Calculations on WPt2Cu intermetallic (space group P4/mmm) with PBEsol (remark: without LO-TO splitting) yield a highest Γ-point phonon frequency of 221 1/cm. Calculations on ZnBiS2Cl (space group C2/m) with HSE06 yield an elastic Debye temperature θ_D of 241.4 K. With r2SCAN+SOC, we obtain for AlB3N2As2 (space group Cmm2) a mean density of states in a window of roughly ±0.4 eV centred on E_F of 0.207 states/eV per atom. Calculations on Ga4BAs3Sb2 (space group R3m) with r2SCAN yield a volumetric mass density of 5.391 g cm⁻³, a mean nearest-neighbour distance of 2.399 Å, a cell parameter a of 4.038 Å, a unit-cell edge length c of 49.61 Å and an average nearest-neighbor distance at the 4-coordinate Ga site of 2.518 Å. With HSE06+D3(BJ), we obtain for TiNBr (space group Pmmn) (on the lattice of HfNBr) a calculated E_gap of 1.39 eV. Calculations on MgAgSe2O6 (space group C2/m) with r2SCAN yield a cell parameter a of 8.338 Å, a b of 5.442 Å, a unit-cell edge length c of 6.479 Å, a volumetric mass density of 4.374 g cm⁻³, a mean nearest-neighbour distance of 1.768 Å and a lattice parameter β (conventional cell) of 94.12 deg. Measurements on Zn2TiO4 (cubic inverse spinel, Fd-3m) find an optical gap of 3.44 eV (direct Tauc plot, phase assigned within multiphase powder, diffuse reflectance Tauc plot). With HSE06, we obtain for Zn2TiO4 (space group Imma) a calculated E_gap of 3.27 eV. With PBEsol, we obtain for Y3Zn2Ga intermetallic (space group P4/mmm) a formation enthalpy of -0.46 eV per atom. With r2SCAN, we obtain for Ta2VMnCo2 intermetallic (space group C2/m) (remark: doubtful) a formation enthalpy of -0.18 eV per atom. Calculations on AuSn2 (space group R-3m) (+1.5% shear strain between [11-20] and [0001]) with SOGGA (remark: without LO-TO splitting) yield a highest Γ-point phonon frequency of 116 1/cm. With BEEF-vdW, we obtain for TiZrSnS2Se4 (space group Cm) a cell volume per atom of 26.5 Å3/atom. When Cd0.4Zn0.6O (alloy, wurtzite, P63mc) is measured, the optical gap is 2.95 eV (direct, electrodeposited polycrystalline film, optical transmission). Calculations on ordered Cd0.4Zn0.6O (space group Imm2) with r2SCAN+rVV10 yield a calculated E_gap of 0.44 eV. Calculations on WSTe (space group R3m) with SevenNet-0+D3(BJ) (machine-learned potential) yield a cell volume per atom of 20.2 Å3/atom. Calculations on ZrInGa2 intermetallic (space group I-4m2) with MACE-MPA-0 (machine-learned potential) (remark: without LO-TO splitting) yield a highest Γ-point phonon frequency of 209 1/cm. Calculations on the calcium iridium silicide Ca2Ir3Si (space group R-3m) with HSE06 yield a cell volume per atom of 17.1 Å3/atom. With r2SCAN, we obtain for RuCuAl4 intermetallic (space group P4/mcc) (remark: doubtful) a mean density of states in a window of roughly ±0.4 eV centred on E_F of 0.435 states/eV per atom. Calculations on Li3ClI2 (space group Imm2) (+1.5% biaxial strain parallel to (001), zero out-of-plane strain) with r2SCAN yield a total (electronic + ionic) dielectric constant of 5.3. Calculations on Sn3SiO8 (space group Immm) with PBEsol yield a formation enthalpy of -1.91 eV per atom. Calculations on K2BrClF2 (space group I4mm) with HSE06 yield a calculated E_gap of 3.83 eV. With GW (G₀W₀@r2SCAN), we obtain for ordered KNa0.5Li0.5Te (space group P-4m2) a calculated E_gap of 3.92 eV. With r2SCAN, we obtain for Ag2CdSiS2Se2 (space group Fmm2) a cell parameter a of 7.944 Å, a b of 8.165 Å, a unit-cell edge length c of 11.81 Å, a volumetric mass density of 5.014 g cm⁻³ and a mean nearest-neighbour distance of 2.334 Å. Calculations on Na3VS3Se (space group R3m) (on the lattice of Ag3VS3Se) with MACE-MPA-0 (machine-learned potential) (remark: without LO-TO splitting) yield a highest Γ-point phonon frequency of 455 1/cm. Calculations on SrLu2S2H4 (space group I4/mmm) with CHGNet 0.3.0 (machine-learned potential) yield a cell volume per atom of 14.5 Å3/atom. Calculations on ordered ScTe0.5S0.5 (space group R3m) (-1% biaxial strain parallel to (11-20)) with PET-OMat-S (machine-learned potential) yield a softest optical mode frequency at q = 0 (negative if unstable) of 140.1 1/cm. Calculations on wurtzite BeO (space group P63mc) (uniaxial strain ε = -1% along [1-100]) with SG4 yield a strain energy E_s of 0.910 meV atom⁻¹ and an axial stress under uniaxial loading (tensile positive) of -3.955 GPa. With HSE06, we obtain for Y2NiAg intermetallic (space group Amm2) (+6.75% shear, axes [001] and [100]) (remark: without LO-TO splitting) a highest Γ-point phonon frequency of 192 1/cm. Calculations on ordered Ge0.25Si0.75 (space group I-42d) (uniaxial strain ε = -3% along [100]) with LC-ωPBE yield a cell volume per atom of 19.7 Å3/atom. With HSE06, we obtain for CuGaSTe (space group I212121) a calculated E_gap of 1.38 eV. With PBEsol, we obtain for ordered K0.5Li0.5F (space group R-3m) (remark: doubtful: two programs disagree under PBEsol) a softest optical mode frequency at q = 0 (negative if unstable) of 44.77 1/cm. Calculations on NiSn intermetallic (space group P63/mmc) (lattice fixed to that of IrSn) with PBEsol yield a mean density of states in a window of roughly ±0.2 eV centred on E_F of 0.679 states/eV per atom and a largest local magnetic moment (spin contribution) of 0.000 μ_B. Calculations on Sc2Zr2FeRuCo2 (space group I4mm) with HISS yield an isotropic aggregate V_S of 3.668 km/s and an elastic Debye temperature θ_D of 482.6 K. With PBEsol, we obtain for Au2GeTe3 (space group Imm2) an elastic Debye temperature θ_D of 154.5 K.